Q: What does r²SCAN on HSE06 geometries give for a defect pair of germanium incorporated on the silicon sublattice and nitrogen incorporated on the oxygen sublattice in α-quartz silicon dioxide (space group P3221) (q = +1, S = 1, approximate C1 symmetry) (remark: such values missed their lab check; not corrected for spin contamination)?
A: The spin-spin contribution to the zero-field splitting D is 50349 MHz and the unsigned ZFS E value (electron spin dipolar term only) is 320 MHz.